Computed values

## La-doped wurtzite AlN with La on 25% of cation sites, fully relaxed, one Al36La12N48 SQS, uniform switching through the layered hexagonal (P6_3/mmc) structure
DFT-r2SCAN results
remark: not checked against measurements
ferroelectric switching barrier: 319.7 meV per formula unit
energy difference between the reversed and initial states at fixed dopant positions: 17.5 meV per formula unit
ferroelectric polarization Ps along c, half of the total reversal 2P_s: 115.2 μC cm⁻²

## BF3 on the bare nickel (111) surface, undissociated, 1.20 molecules/nm²
rev-vdW-DF2 results
remark: the same calculation in r2SCAN+rVV10 missed its lab check
binding energy to the surface (negative if bound): -0.19 eV

## clean (0001) facet of Ru, reaction [CH2O3S]H* + RuO4 → [CH2O3S]ORuO2(OH)* at a full inhibitor layer of methanesulfonic acid (bound by MeSO3H → CH3SO3* + ½ H2; 5.7 per nm²), supercell area 1.57 nm², p_gas = 10 Pa
transition-state theory on r²SCAN+rVV10 results
remark: not checked against measurements; each molecule is taken to wait as the bound ion; with estimated vibrations
log10 of the backward rate constant (s⁻¹) at 250 °C: -3.4
log10 of the reaction probability at 250 °C: -1.9

## gaseous TiCl3(NHMe), name: trichloro(methylamido)titanium
ωB97M-V without VV10//ωB97X-D3(BJ) results
electric dipole moment: 3.60 D

## a-Al2O3 (7.2 OH/nm²), Si atom (bonded to H and 3 Cl, and to O of the surface) of intact adsorbed SiHCl3, adsorbed at an areal density of 0.90/nm²
HSE06 ΔSCF on r²SCAN+rVV10 geometries results
remark: its lab check passed, but had no case like this; one small patch, and a learned potential made the glass; the surface is metastable, as it has a lower form; at best metastable, as a reacted form is lower; a bond of the surface opens
Si 2p3/2 BE (vs. E_vac of the adsorbate-free surface, one-point calibration to experiment): 108.15 eV

## interstitial O at the Σ11 (113)[1-10] symmetric tilt grain boundary in fluorite CoSi2, GB solute coverage = 2.13 atoms nm⁻²
r²SCAN + Landauer transport results
remark: this method missed its lab check on pure metals' clean boundaries; may not be converged
increase in resistance-area product over the clean boundary: 0.42 fΩ m²
RA: 2.40 fΩ m²
1 − T̄ (T̄ = mean electron transmission probability): 65.8 %
area-normalized Landauer conductance: 0.2741 ×10¹⁵ S/m²

## a-SiO2 (4.1 OH/nm²), reaction O-[C4H12NSi]* + AlMe2(OiPr) → O-AlMe(OiPr)* + [C4H12NSi]Me (AlMe2(OiPr) = isopropoxodimethylaluminium) at a full inhibitor layer of bis(dimethylamino)dimethylsilane (bound by SiMe2(NMe2)2 + H* → SiC4H12N* + C2H7N; 2.1 per nm²), supercell area 1.45 nm², p_gas = 10 Pa
transition-state theory on HSE06-D3(BJ)//r²SCAN+rVV10 results
remark: not checked against measurements; one patch of a glass that a learned potential made; the slab has a lower form; with estimated vibrations
log10 of the site-normalised net rate (s⁻¹) at 150 °C, parallel reactions not considered: -13.1
log10 of the site-normalised net rate (s⁻¹) at 250 °C, parallel reactions not considered: -11.3
log10 of the site-normalised net rate (s⁻¹) at 350 °C, parallel reactions not considered: -10.0

## ruthenium monosilicide (Pm-3m)
PBEsol on rescaled r²SCAN geometries results
remark: not checked against measurements
bulk ballistic G/A along [011] (T = 300 K): 0.451 ×10¹⁵ S/m²

## Cu3Au-type PtCu3, (110)-oriented single crystal, current direction [001], completely diffuse boundary scattering at the surfaces
r²SCAN + a Boltzmann size-effect model results
remark: not checked against measurements; its bulk resistivity comes from a calculation that missed its lab check
square-wire resistivity at 295 K and 5 nm linewidth: 17.2 micro-ohm cm
square-wire resistivity at 295 K and 10 nm linewidth: 10.5 micro-ohm cm
square-wire resistivity at 295 K and 20 nm linewidth: 6.88 micro-ohm cm

## fluorite calcium fluoride, O_i
DD-RSH-CAM results
remark: the guest may have taken a host atom's site
shortest O–F bond length, q = -1: 2.21 Å
shortest O–Ca bond length, q = -2: 2.14 Å

## silicon (111), monolayer chlorine-terminated (one Cl per top Si atom), after 2.6 Cl per nm² are replaced by fluorine, 1.15 nm² surface cell
HSE06//r²SCAN+rVV10 results
remark: r2SCAN+rVV10 missed its lab check on level shifts
valence band maximum of the slab's upper half relative to vacuum: -6.48 eV
LUMO level of the upper half of the slab relative to vacuum: -4.86 eV

## hydrogenated amorphous silicon carbonitride (SiCN:H) with 39% H (modelled as Si36N22C28H54), reaction Si-H + HCl → Si-Cl + H2 of one molecule with one Si-H bond, at one 1.49 Å bond picked for a low transition state, with the attacked Si bonded to 1 H, 1 N and 2 C, and the leaving H to 1 Si, at the transition state
r²SCAN+rVV10 results
remark: the glass is a bond-switching model
attacked-Si Bader charge: 2.82 e
q_Bader(leaving H): -0.24 e
Bader effective charge of the Cl atom originating from the molecule: -0.72 e
net Bader charge on the transferring H: 0.16 e